Calculated properties

## monoclinic Ge2SiSe6 (C2/c, no. 15)
G0W0@r2SCAN (with r2SCAN's spin-orbit coupling added) results
calculated smallest direct gap from G0W0 with spin-orbit coupling: 2.37 eV
calculated Eg,dir − Eg (G0W0+SOC): 0.00 eV

## ZnBe3Te4 (P-43m)
G0W0@r2SCAN (with r2SCAN's spin-orbit coupling added) results
calculated smallest direct gap from G0W0 with spin-orbit coupling: 2.87 eV
calculated Eg,dir − Eg (G0W0+SOC): 0.00 eV

## triclinic NaTc12Br25 (P-1, no. 2)
G0W0@r2SCAN (with r2SCAN's spin-orbit coupling added) results
calculated smallest direct gap from G0W0 with spin-orbit coupling: 2.21 eV
calculated Eg,dir − Eg (G0W0+SOC): 0.01 eV

## tetragonal Ba2YAgO4 (P4/mmm, no. 123)
G0W0@r2SCAN (with r2SCAN's spin-orbit coupling added) results
calculated smallest direct gap from G0W0 with spin-orbit coupling: 3.60 eV
calculated Eg,dir − Eg (G0W0+SOC): 0.17 eV

## orthorhombic LiInSe2
G0W0@r2SCAN (with r2SCAN's spin-orbit coupling added) results
calculated smallest direct gap from G0W0 with spin-orbit coupling: 3.06 eV
calculated Eg,dir − Eg (G0W0+SOC): 0.00 eV

## rhombohedral MgZnTi2O6 (R3, no. 146)
G0W0@r2SCAN (with r2SCAN's spin-orbit coupling added) results
calculated smallest direct gap from G0W0 with spin-orbit coupling: 5.46 eV
calculated Eg,dir − Eg (G0W0+SOC): 0.06 eV

## orthorhombic BiTaO4 (Pbcn, no. 60)
G0W0@r2SCAN (with r2SCAN's spin-orbit coupling added) results
calculated smallest direct gap from G0W0 with spin-orbit coupling: 3.98 eV
calculated Eg,dir − Eg (G0W0+SOC): 0.08 eV

## monoclinic YMoN3 (C2/c, no. 15)
G0W0@r2SCAN (with r2SCAN's spin-orbit coupling added) results
calculated smallest direct gap from G0W0 with spin-orbit coupling: 3.27 eV
calculated Eg,dir − Eg (G0W0+SOC): 0.19 eV

## triclinic Rb2SnO2 (P-1, no. 2)
G0W0@r2SCAN (with r2SCAN's spin-orbit coupling added) results
calculated smallest direct gap from G0W0 with spin-orbit coupling: 3.21 eV
calculated Eg,dir − Eg (G0W0+SOC): 0.00 eV

## PbZrO3 (Amm2)
G0W0@r2SCAN (with r2SCAN's spin-orbit coupling added) results
calculated smallest direct gap from G0W0 with spin-orbit coupling: 4.00 eV
calculated Eg,dir − Eg (G0W0+SOC): 0.28 eV

## rhombohedral HfGeSe3 (R-3, no. 148)
G0W0@r2SCAN (with r2SCAN's spin-orbit coupling added) results
calculated smallest direct gap from G0W0 with spin-orbit coupling: 1.57 eV
calculated Eg,dir − Eg (G0W0+SOC): 0.48 eV

## rhombohedral AuSiP (R3m, no. 160)
G0W0@r2SCAN (with r2SCAN's spin-orbit coupling added) results
calculated smallest direct gap from G0W0 with spin-orbit coupling: 1.55 eV
calculated Eg,dir − Eg (G0W0+SOC): 0.15 eV

## triclinic Nb2MoO8 (P1, no. 1)
G0W0@r2SCAN (with r2SCAN's spin-orbit coupling added) results
calculated smallest direct gap from G0W0 with spin-orbit coupling: 4.13 eV
calculated Eg,dir − Eg (G0W0+SOC): 0.47 eV

## Al5As3Se3 (Pmm2)
G0W0@r2SCAN (with r2SCAN's spin-orbit coupling added) results
calculated smallest direct gap from G0W0 with spin-orbit coupling: 2.65 eV
calculated Eg,dir − Eg (G0W0+SOC): 0.00 eV

## cubic Ag3Ge5P6 (I-43m, no. 217)
G0W0@r2SCAN (with r2SCAN's spin-orbit coupling added) results
calculated smallest direct gap from G0W0 with spin-orbit coupling: 0.92 eV
calculated Eg,dir − Eg (G0W0+SOC): 0.03 eV

## triclinic CaZrGeO5 (P-1, no. 2)
G0W0@r2SCAN (with r2SCAN's spin-orbit coupling added) results
calculated smallest direct gap from G0W0 with spin-orbit coupling: 6.45 eV
calculated Eg,dir − Eg (G0W0+SOC): 0.06 eV

## monoclinic Cs2W(O2)4 (P2_1/c, no. 14)
G0W0@r2SCAN (with r2SCAN's spin-orbit coupling added) results
calculated smallest direct gap from G0W0 with spin-orbit coupling: 5.52 eV
calculated Eg,dir − Eg (G0W0+SOC): 0.05 eV

## K3Au3Sb2 (R-3m)
G0W0@r2SCAN (with r2SCAN's spin-orbit coupling added) results
calculated smallest direct gap from G0W0 with spin-orbit coupling: 1.57 eV
calculated Eg,dir − Eg (G0W0+SOC): 0.00 eV

## AgMg2GaS4 (Pmn21)
G0W0@r2SCAN (with r2SCAN's spin-orbit coupling added) results
calculated smallest direct gap from G0W0 with spin-orbit coupling: 3.93 eV
calculated Eg,dir − Eg (G0W0+SOC): 0.00 eV

## Ag3PTe4 (Pmn21)
G0W0@r2SCAN (with r2SCAN's spin-orbit coupling added) results
calculated smallest direct gap from G0W0 with spin-orbit coupling: 0.38 eV
calculated Eg,dir − Eg (G0W0+SOC): 0.00 eV

## monoclinic WSiO5 (C2/c, no. 15)
G0W0@r2SCAN (with r2SCAN's spin-orbit coupling added) results
calculated smallest direct gap from G0W0 with spin-orbit coupling: 4.22 eV
calculated Eg,dir − Eg (G0W0+SOC): 0.00 eV

## orthorhombic SrAg2SiS4 (I222, no. 23)
G0W0@r2SCAN (with r2SCAN's spin-orbit coupling added) results
calculated smallest direct gap from G0W0 with spin-orbit coupling: 2.48 eV
calculated Eg,dir − Eg (G0W0+SOC): 0.58 eV

## Bi4O7 (P-1)
G0W0@r2SCAN (with r2SCAN's spin-orbit coupling added) results
calculated smallest direct gap from G0W0 with spin-orbit coupling: 2.50 eV
calculated Eg,dir − Eg (G0W0+SOC): 0.15 eV

## tetragonal Cd2GeSe4 (I-4, no. 82)
G0W0@r2SCAN (with r2SCAN's spin-orbit coupling added) results
calculated smallest direct gap from G0W0 with spin-orbit coupling: 2.05 eV
calculated Eg,dir − Eg (G0W0+SOC): 0.00 eV

## triclinic SrCaYBiO6 (P-1, no. 2)
G0W0@r2SCAN (with r2SCAN's spin-orbit coupling added) results
calculated smallest direct gap from G0W0 with spin-orbit coupling: 4.57 eV
calculated Eg,dir − Eg (G0W0+SOC): 0.15 eV

## InSbSe (Pm)
G0W0@r2SCAN (with r2SCAN's spin-orbit coupling added) results
calculated smallest direct gap from G0W0 with spin-orbit coupling: 1.90 eV
calculated Eg,dir − Eg (G0W0+SOC): 0.31 eV

## monoclinic CaPbAl4O8 (P2_1, no. 4)
G0W0@r2SCAN (with r2SCAN's spin-orbit coupling added) results
calculated smallest direct gap from G0W0 with spin-orbit coupling: 5.94 eV
calculated Eg,dir − Eg (G0W0+SOC): 0.06 eV

## orthorhombic InGaS3 (Cmc2_1, no. 36)
G0W0@r2SCAN (with r2SCAN's spin-orbit coupling added) results
calculated smallest direct gap from G0W0 with spin-orbit coupling: 3.17 eV
calculated Eg,dir − Eg (G0W0+SOC): 0.15 eV

## Ca4Bi2O (I4/mmm)
G0W0@r2SCAN (with r2SCAN's spin-orbit coupling added) results
calculated smallest direct gap from G0W0 with spin-orbit coupling: 1.73 eV
calculated Eg,dir − Eg (G0W0+SOC): 0.27 eV

## monoclinic Be2Si2As3P (C2, no. 5)
G0W0@r2SCAN (with r2SCAN's spin-orbit coupling added) results
calculated smallest direct gap from G0W0 with spin-orbit coupling: 1.88 eV
calculated Eg,dir − Eg (G0W0+SOC): 0.07 eV

## orthorhombic GeS (Pnma)
G0W0@r2SCAN (with r2SCAN's spin-orbit coupling added) results
calculated smallest direct gap from G0W0 with spin-orbit coupling: 1.82 eV
calculated Eg,dir − Eg (G0W0+SOC): 0.00 eV

## tetragonal rutile SnO2
G0W0@r2SCAN (with r2SCAN's spin-orbit coupling added) results
calculated smallest direct gap from G0W0 with spin-orbit coupling: 3.31 eV
calculated Eg,dir − Eg (G0W0+SOC): 0.00 eV